Q: What does DFT (PBEsol) give for a 2D sheet of VNi3Te8 (in-plane εxx = εyy = +2.25%)?
A: The work function is 4.6 eV.

Task: estimate the DFT (PBE) result for a sheet of TaSe2 (-1.2% biaxial strain in its plane).
Answer: work function 5.3 eV

Q: What does PW91 give for a 2D sheet of Ge2Sb2Te?
A: The work function is 4.5 eV.

Q: What does DFT (PBE) give for a 2D sheet of Nb3Cl8 (lattice fixed to that of Nb3Br8)?
A: The work function is 4.4 eV.

Q: What does DFT (PBEsol) give for a 2D sheet of TiSeTe?
A: The work function is 5.3 eV.

Task: estimate the DFT (PBE) result for a 2D sheet of CuO (remark: doubtful: a missing or small moment may come from starting with too little spin, or none).
Answer: work function 4.9 eV

Q: What does DFT (PBEsol) give for a sheet of HfMoS4?
A: The work function is 6.2 eV.

Task: estimate the r2SCAN meta-GGA result for a 2D sheet of Ti2Te2P.
Answer: work function 5.0 eV